## Rb3KMo2O8 [P-3m1]
r²SCAN results
electron effective mass m*: 4.50 m0

## CsIrS2 [R-3m]
r²SCAN results
electron effective mass m*: 0.45 m0

## DyErN4Y2 [P2/m]
r²SCAN results
electron effective mass m*: 0.21 m0

## yttrium oxysulfate [C2/c]
r²SCAN results
electron effective mass m*: 1.10 m0

## Cl6PbRb2Tl2 [C2/m]
r²SCAN+rVV10 results
electron effective mass m*: 0.66 m0

## BaF5Y [P2_1/m]
r²SCAN results
electron effective mass m*: 0.69 m0

## C26H20N2O8 [P-1]
r²SCAN+rVV10 results
electron effective mass m*: 2.90 m0

## C6H12N6O10Zn [P-1]
r²SCAN+rVV10 results
electron effective mass m*: 19.00 m0